Within r2SCAN+U+rVV10, Ag14Co16Mn4TeO42 [No. 143] is found to have a formation energy from the elements of -1.02 eV per atom.